Simulation summary

* (100) surface of β-ZrF4 with one ZrF4 unit added, ligand transfer F* + AlCl(CH3)2 → Cl* + AlF(CH3)2, which hands Cl to the added Zr atom (originally bonded to 6 F; already with 2 Cl in place of as many F), in-plane supercell area: 1.54 nm2: transition-state theory on RPBE//r2SCAN+rVV10 (remark: r2SCAN+rVV10 missed its lab check on barriers; a higher saddle may lie on the way; a lower path may exist; the barrier may be largely the molecule's release from another site) log10 of the gas-surface reaction rate per open site in s⁻¹ at 1 Torr and 250 °C, gas phase as the initial state -5.6, log10 of the gas-surface reaction rate per open site in s⁻¹ at 1 Torr and 350 °C, gas phase as the initial state -4.8, log10 k (k in s⁻¹) at 150 °C, starting from the adsorbed state 2.3, log10 k (k in s⁻¹) at 250 °C, starting from the adsorbed state 4.3, log10 k (k in s⁻¹) at 350 °C, starting from the adsorbed state 5.6
* Si2H6* → 2 SiH3* over Si-terminated tetragonal MoSi2(112) bearing 5.6 I atoms/nm², periodic surface cell of 1.24 square nanometres: harmonic transition-state theory on RPBE//rev-vdW-DF2 (remark: the barrier may be far too high, as the path may not begin at the reactant's lowest pose; the surface itself rearranges; the layer rearranges into a higher form than its reference, and a lower one may exist; the search may have missed a lower arrangement of the layer) log10 of the reactive sticking coefficient at 300 °C, neglecting site blocking by the layer -32.3
* C-type yttria, Sb(Y), on Y bonded to 6 O at 2.28 Å on average, magnetization 0 μB per cell at charge 0 and 1 μB per cell at charge -1, not the lowest-energy form at charge -1: HISS (remark: one charge is never the lowest (negative U); this method missed its lab check) (-1/0) defect level above the top of the valence band 5.55 eV, (-1/0) defect level below the bottom of the conduction band 0.87 eV
* amorphous Ga-Zn oxide (Ga:Zn = 2:1), O atom (bonded to 1 Ga and 2 Zn at 1.82 to 2.10 Å), defect-free, quenched sample 5: DFT-r2SCAN (remark: such values missed their lab check; a learned potential made the glass; the sign means little, as η is near 1) ¹⁷O quadrupolar coupling constant C_Q -4.92 MHz, quadrupolar asymmetry parameter ηQ 0.96
* rutile GeO2:W (P42/mnm) with W_Ge on 4.17% of Ge sites, 1.5×10²¹ cm⁻³, periodic array of neutral dopants, undoped r2SCAN lattice, site symmetry mmm, no SOC: TASK on r2SCAN geometries (remark: not checked against measurements; another form is close in energy, and other methods may prefer it) second-lowest minority-spin W d conduction-band level, mean energy above the VBM 5.56 eV, energy of the bottom of the second-lowest minority-spin tungsten d level in the conduction band above the valence-band maximum 5.41 eV, top of the second-lowest minority-spin W d level in the conduction band above the valence band edge 5.74 eV, occupation of the second-lowest resonant W d level in the conduction band, spin-minority channel 0.0 %, W share of the second-lowest minority-spin W d level in the conduction band 70 %
* a-InGaZnO (In:Ga:Zn = 1:3:6), In atom (bonded to 5 O; 2.95 Å from the defect) at an O vacancy holding one H (charge -1; as H on metal; the missing O was bonded to 3 In and 1 Zn; nearest metals In at 2.1 Å, Zn at 2.3 Å, In at 2.4 Å, In at 2.4 Å and In at 3.1 Å): DFT-r2SCAN (remark: not checked against measurements; a learned potential made the glass; it may ionize in a larger cell; metals trap two of the electrons, and in HSE06 such forms are almost never as stable as charge +1; without the cell's charged background, about 0.2 eV higher per unit of positive charge; with the core hole its sign may differ) initial-state In 1s core-level binding energy shift relative to the In average in the defect-free film -0.06 eV, initial-state ΔBE(In 1s) vs. the same atom without the defect 0.01 eV
* Si4O5N2 layer on the (001) surface of silicon, N atom (bonded to 3 Si at 1.74 to 1.85 Å; 3.0 Å from the defect's centre; 2.0 Å into the amorphous Si4O5N2 from the interface) at an N vacancy (charge +1; 1.6 Å into the amorphous Si4O5N2 from the interface) in a stack: PBEsol ΔSCF on HSE06 geometries (remark: atoms' shifts narrowly missed their lab check; one small model of the interface) defect-induced shift in the N 1s binding energy of the same atom 0.18 eV, initial-state contribution to the N 1s core-level shift relative to the same atom without the defect 0.27 eV, N 1s ΔBE, final-state part (with defect minus without, same atom) -0.09 eV
* chlorinated rutile TiO2(110), with 2.6 terminal Cl and 2.6 bridging Cl per nm², surface Ti atom (bonded to 5 O, and to Br of the adsorbate; 2.4 Å below the adsorbate-free surface's top heavy atom) beside reacted HBr (split into Br (on Ti) and H (on O)), at a coverage of 0.87/nm²: r2SCAN on r2SCAN+rVV10 geometries (remark: other products may be lower) Ti Bader charge (ground state) 2.25 e
* reaction AlH3(N(CH3)3)* → AlH3* + N(CH3)3* on Ru(0001) precovered with 1.3 hfac per nm², 1.59 nm² cell, hfac: hexafluoroacetylacetonate: optB88-vdW//rev-vdW-DF2 (remark: the same calculation in rev-vdW-DF2 missed its lab check on clean surfaces' barriers; the clean surface's value is doubtful; the clean surface's cell may differ in width) TS energy shift, covered minus clean surface, gas-referenced 0.03 eV
* gaseous ZrF(NMe2), name: (dimethylamido)fluorozirconium: G0W0@ωB97X-D3(BJ)//ωB97X-D3(BJ) (remark: not checked against measurements; a ground state's spin is unsure) ionization energy of occupied level 19, counted from the highest, degenerate levels grouped 37.8 eV
* bare (111)-oriented platinum surface, W atom (in C5O5W; bonded to 5 C, and to 2 Pt of the surface) of the adsorbed product of the step W(CO)6 → W(CO)5* + CO*, at a coverage of 0.94/nm²: RPBE ΔSCF on r2SCAN+rVV10 geometries (remark: its lab check passed, but had no case like this; the program warned about the relaxation's electronic state; its calibration, in a metal, may not carry over; the product may have lower forms; less sure for a transition metal in a compound) W 4f7/2 core-level binding energy (CLBE, Fermi-level reference, aligned to one measured peak) 31.11 eV
* polar Pca2_1 HfO2(111) slab between the (0001) faces of two ruthenium electrodes shorted together, 6 cation planes thick, hcp Ru strained to fit the film, abrupt single-domain model, polarization counted from cubic fluorite, with 1/2 O added and 1/2 H added for each outermost cation at its top interface, polarized toward the top interface: PBEsol on r2SCAN+rVV10 geometries (remark: not checked against measurements) top-interface CBO shift from the stoichiometric-interface value 0.05 eV
* *Al(CH3)3Cl → *Al(CH3)3 + *Cl on NiAl(100) (Al-terminated): RPBE//rev-vdW-DF2 (remark: this method puts whole depositions too far uphill; a bond is so stretched that an adsorbate may be little more than its pieces) reaction energy at infinite separation of the adsorbed species -0.33 eV
* hexagonal gallium(III) nitride, Hg(Ga), charge +1, spin 1, about Cs symmetry, nucleus: Hg with 4 N at 2.12 to 2.29 Å, part of the defect, 2.28 Å from the atom with the most spin: DFT-HSE06 (remark: the isotropic part lacks core polarization) smallest-magnitude principal value of the ¹⁹⁹Hg hyperfine tensor -1524 MHz, ¹⁹⁹Hg hyperfine tensor eigenvalue of intermediate absolute value -1540 MHz, Hg-199 hyperfine principal value with the largest modulus -1652 MHz
* CoH(PF3)4 adsorbed on Si-terminated CoSi2(111) precovered with 16.1 Si per nm², 1.49 nm² cell: rev-vdW-DF2 longest cobalt-phosphorus bond length in the adsorbate 2.08 Å, longest fluorine-phosphorus bond length in the adsorbate 1.58 Å, Co-H bond length of the adsorbed species 1.52 Å
* amorphous Si2N2O with 1.7 NH2, 3.4 OH and 3.4 NH per nm², after adsorbing 0.8 HF per nm², removal of one surface atom as NH3(g), 1.18 nm² cell: rev-vdW-DF2//r2SCAN+rVV10 (remark: not checked against measurements; a rebuilt layer, which a real surface needn't reach; an upper bound; one patch of a glass that a learned potential made; the starting surface has a lower form) removal energy of the most easily removed site found, with surface species providing any ligands 4.21 eV